First-principles data

With LDA, we obtain for orthorhombic ordered In0.5Ga0.25Al0.25As (Pmm2, no. 25) a volume of 25 Å³/atom.
Calculations on a P substitutional on S in trigonal ordered Cd0.5Zn0.5S0.5Se0.5 (P3m1, no. 156) (1 in 9) with PBEsol (remark: doubtful) yield a net spin moment of the cell of 0.498 μB and a largest spin moment on one atom of 0.093 μB.
With EAM (force field), we obtain for rhombohedral AgAl(0001) (R-3m, no. 166) (9.0 Å film) a surface energy of 0.8 J/m2.
With PBEsol, we obtain for the (100) surface of HfSnO4 (Cmmm) (10.2 Å film) an electron affinity of 6.2 eV.
Calculations on trigonal Sn2GeSeTe2(11-20) (P3m1, no. 156) (4.3 Å film) with PBEsol yield an electron affinity of 3.9 eV.
With PBE, we obtain for tetragonal Li3TlTe2Se (P4/mmm, no. 123) a density of states within about 0.4 eV of the Fermi level of 0.340 states/eV per atom.
With r2SCAN, we obtain for ferroelectric sodium nitrite(110) (5.9 Å film) an ionization potential of 6.1 eV.
With WC, we obtain for orthorhombic molybdenum digermanide(100) (Pnma, no. 62) (9.5 Å film) (remark: doubtful: it includes the strain energy of another functional's geometry) a surface energy of 2.0 J/m2.